Computed values

## ZrB2 (No. 191), structure type AlB2, shear plane (11-20), shear direction [0001], other σij = 0
RPBE results
remark: not checked against measurements; in r2SCAN an instability sets in before the peak
engineering shear strain γ at the ideal shear strength: 28 %